Simulation summary

Mn2NiAl (F-43m) by r²SCAN => maximum magnetic moment on an individual atom 3.64 μ_B, μ_0M_s 0.14 T, Fermi-level spin polarization magnitude 10 %, energetic preference for ferromagnetism over the lowest-lying alternative ordering -166 meV per magnetic atom